First-principles data

aluminum arsenide, substitutional hydrogen impurity at the arsenic site by r2SCAN -> Bader charge of the H atom in charge state +2 -0.78 e, Bader charge of the H atom in charge state 0 -0.84 e, Bader charge of the H atom in charge state -1 -0.87 e, Bader charge of the H atom in charge state -2 -0.85 e
reaction [VO(O2)(OH)2]⁻(aq) ⇌ [VO2(O2)(OH)]²⁻(aq) + H⁺(aq), ligand, in any protonation state: peroxide by r²SCAN-D4/SMD//B3LYP-D4 with no outer waters and a literature proton hydration energy (remark: the same calculation in ωB97M-V/SMD missed its lab check; the method's mean absolute error on like measurements is 4.0 log units) -> −log₁₀ Ka (T = 25 °C) 11.9